Q: What does DFT (r2SCAN) give for Al3InSb4 (Pmc21, no. 26)?
A: The formation energy is -0.3 eV per atom.

Q: What does r2SCAN+rVV10 give for CdS (P63/mmc, no. 194)?
A: The formation energy is -0.7 eV per atom.
Experimentally, CdS (greenockite, P63mc) has a formation enthalpy of -161.9 kJ/mol, or -0.839 eV/atom (298.15 K).

Task: estimate the r2SCAN+U result for Ba4Cu3O9Se (R3m, no. 160).
Answer: formation energy -1.9 eV per atom

Task: estimate the DFT (r2SCAN) result for ThAl2BeN4 (I-42m, no. 121).
Answer: formation energy -1.2 eV per atom

Q: What does r2SCAN+rVV10 give for cubic Mg3P2?
A: The formation energy is -0.8 eV per atom.
When it is measured, the formation enthalpy is -466 kJ/mol, or -0.966 eV/atom (cubic).

Task: estimate the DFT (r2SCAN) result for GaHgO2 (C2/m, no. 12).
Answer: formation energy -1.4 eV per atom

Q: What does DFT (r2SCAN) give for V3Mg2Li4CsSi12O36 (C2, no. 5)?
A: The formation energy is -2.9 eV per atom.

Q: What does DFT (PBEsol) give for Ni2Cu14Te15 (Pm, no. 6)?
A: The formation energy is 0.0 eV per atom.

Q: What does DFT (r2SCAN) give for Ag13Ni48Ge18 (P-3, no. 147)?
A: The formation energy is -0.2 eV per atom.

Task: estimate the DFT (r2SCAN) result for CsTh4IrSi11 (P-6m2).
Answer: formation energy -0.4 eV per atom

Task: estimate the DFT (r2SCAN) result for CoLiP (Pnma, no. 62).
Answer: formation energy -0.7 eV per atom

Task: estimate the r2SCAN+U result for Ta3HfCu3O11 (C2/c, no. 15).
Answer: formation energy -2.6 eV per atom

Task: estimate the r2SCAN+rVV10 result for Cs3Rb2C6 (C2221).
Answer: formation energy 0.0 eV per atom

Task: estimate the r2SCANh result for Sr8ZrTi6TeO24 (P1).
Answer: formation energy -3.3 eV per atom

Task: estimate the DFT (r2SCAN) result for Zr12Ge2N4PoTe (Pmm2, no. 25).
Answer: formation energy -1.2 eV per atom

Q: What does DFT (r2SCAN) give for Ba7I2F12 (P-6, no. 174)?
A: The formation energy is -3.9 eV per atom.